Simulation summary

MgHg5Te6 (P3m1), +1% uniaxial strain along [11-20] | PBEsol+D3(BJ) | volume per atom 33 Å³ per atom
RbMnBi (P4/nmm) | PET-OMat-S (machine-learned potential) (remark: not the ground state) | volume per atom 36 Å³ per atom
SrAgBi (No. 187) | PBEsol | stiffness matrix element C13 13.76 GPa | stiffness matrix element C33 56.22 GPa | stiffness matrix element C44 13.78 GPa | Poisson's ratio (Hill) 0.289 | polycrystalline longitudinal elastic wave velocity vl 3.050 km s⁻¹ | transverse acoustic velocity vT in polycrystalline form 1.662 km s⁻¹
In3GaAs3Bi (No. 8) | r²SCAN+D3(BJ) | volume per atom 29 Å³ per atom
Mn2GaS4 (No. 227) | MACE-MPA-0 (machine-learned potential) (remark: not the ground state) | minimum optical phonon frequency ω_min at the Γ point (imaginary modes negative) 89.71 cm⁻¹
RbCrVCl6 (No. 163), +1.5% (0001) biaxial strain | PBEsol | calculated bandgap 0.4 eV
Rb2TlPO4 (No. 44) | PBEsol | extinction coefficient k at 193 nm 1.104
Ba2ScBiNb2O9 (No. 65) | MACE-MPA-0 (machine-learned potential) | volume per atom 14 Å³ per atom
Ca2Ti2SnO8 (No. 12), uniaxial strain ∥ [001]: +3%, transverse dimensions constant | DD-RSH-CAM | calculated minimum direct band gap 6.517 eV
SnSSe (No. 186), +3% (0001) biaxial strain | r²SCAN+D3(BJ) (remark: doubtful: two programs disagree under rev-vdW-DF2) | strain perpendicular to the (0001) plane -2.279 %
NbPdNi2Si4 (No. 6) | SevenNet-l3i5 (machine-learned potential) | Voigt–Reuss–Hill shear modulus 53.01 GPa | VRH-averaged elastic modulus E 142.6 GPa | Poisson's ratio (Hill) 0.345 | polycrystalline longitudinal elastic wave velocity vl 5.858 km s⁻¹ | transverse acoustic velocity vT in polycrystalline form 2.847 km s⁻¹ | θD from the mean sound velocity 398.8 K
Ba8Sn3GeP8 (No. 1), -1.6% (001) biaxial strain | r²SCAN | volume per atom 31 Å³ per atom
Sn3S2Se2Te2 (No. 156), P3m1 ordering, 0% unlike pairs | HSE06+D3(BJ) (remark: doubtful: it includes the strain energy of another functional's geometry) | energy difference ΔE with respect to the P3m1 arrangement having 33% dissimilar-atom pairs -7.745 meV/atom
In5GaSe8 (I-4) | OFR2 | electronic density of states near the Fermi level (within about 0.4 eV) 0.268 states/eV per atom
K4InBrCl4 (No. 8), -2.4% (001) biaxial strain | SOGGA | calculated minimum direct band gap 3.117 eV
BaCo4O7 (No. 176) | r²SCAN (remark: not the ground state) | volume per atom 12 Å³ per atom